Computed values

formula & space group & case & theory & remark & result \\
\hline
GeSi$_7$ & R3m & -3% biaxial strain in the (0001) plane & DFT-LDA & doubtful & energy difference ΔE with respect to the unstrained lattice 25.82 meV/atom \\
hcp Ta & P63/mmc & - & PBEsol+SOC & - & D(E) averaged from about 0.2 eV below to about 0.2 eV above E$_F$ 1.295 states/eV per atom \\
hafnium zirconium titanium sulfide HfZrTi$_2$S$_8$ & Pm & -1.2% biaxial strain in the (001) plane & GFN1-xTB (tight binding) & doubtful: it relaxed to a cell whose proportions differ from the given one's by over 8% & electron band mass 3.57 m₀ \\
lithium tantalum niobium oxide Li$_2$TaNbO$_6$ & P4/m & at 20 GPa & MS2 & - & electron band mass 0.47 m₀ \\